First-principles data

NbMoSn4 (I4/mcm) was studied in rev-vdW-DF2, where its density of states within about 0.4 eV of the Fermi level equals 0.594 states/eV per atom.
A molybdenum-on-titanium substitution in Cu3Au-type TiIr3 (1 in 8) was studied in DFT (PBEsol), where its density of states within about 0.4 eV of the Fermi level equals 0.645 states/eV per atom.
Within r2SCAN+D3(BJ)-ATM+SOC, a neutral titanium-on-indium antisite in Hf2TiInC (P4/mmm) (30-atom cell) is found to have a density of states within about 0.4 eV of the Fermi level of 0.640 states/eV per atom.
A neutral magnesium-on-platinum antisite in SrMg2PtIn (I4mm) (25-atom cell) was studied in vdW-DF2, where its density of states within about 0.4 eV of the Fermi level equals 0.557 states/eV per atom.